Computed values

compound; case; theory; remark; vertical level above valence band of In0.5Ga0.5As (charge -1 to -2) [eV]; relaxation energy after the vertical transition (charge -1 to -2) [eV]; vertical level above valence band of In0.5Ga0.5As (charge -2 to -1) [eV]; relaxation energy after the vertical transition (charge -2 to -1) [eV]; mass-weighted displacement ΔQ between the charge states (-1/-2) [amu^½ Å]
In-vacancy defect near the Al2O3–In0.5Ga0.5As(001) (cation-terminated) interface; 9.3 Å into the In0.5Ga0.5As from interface 2, the lower cation-terminated (001) face of In0.5Ga0.5As against Al2O3, at a site bonded to 4 As; HSE; "one site in one model; a metastable level; this method missed its lab check"; 0.55; 0.20; 0.17; 0.19; 4.1